DFT results

## the reaction Al(Me-amd)(CH3)* → Al(Me-amd)* + CH3* on Ru(10-11), Me-amd: N,N'-dimethylacetamidinate
harmonic transition-state theory on optB88-vdW//rev-vdW-DF2 results
remark: the same calculation in rev-vdW-DF2 missed its lab check on barriers
log10(k1/s⁻¹), forward step, T = 200 °C: 5.3
log10(k1/s⁻¹), forward step, T = 300 °C: 6.3
log10(k1/s⁻¹), forward step, T = 400 °C: 7.0
log₁₀(k_−1/s⁻¹), reverse step, per site with θ = 1 for each reacting adsorbate, T = 300 °C: 5.8

## the reaction SiH3N(CH3)2* → SiH2N(CH3)2* + H* on Mo(321)
harmonic transition-state theory on optB88-vdW//rev-vdW-DF2 results
remark: the same calculation in rev-vdW-DF2 missed its lab check on barriers; it probably has a faster way to split
log10(k1/s⁻¹), forward step, T = 200 °C: 13.0
log10(k1/s⁻¹), forward step, T = 300 °C: 13.1
log10(k1/s⁻¹), forward step, T = 400 °C: 13.1
log₁₀(k_−1/s⁻¹), reverse step, per site with θ = 1 for each reacting adsorbate, T = 300 °C: 5.9
log10 of the reactive sticking coefficient at 300 °C: 0.0